| compound | case | functional | remark | ΔE_ads for the molecularly adsorbed state (negative = stable) [eV] |
|---|---|---|---|---|
| clean (100) surface of TiN | tricarbonyl(trimethylenemethane)ruthenium adsorbed on a full inhibitor layer of 1-octanethiol (bound by OctSH → C8H17S* + ½ H2; 5.6 per nm²), less one molecule per cell,, supercell area of 1.78 nm² | optB88-vdW//r2SCAN+rVV10 | not checked against measurements; its electronic state is in doubt; the reference layer relaxed to a lower form | -0.63 |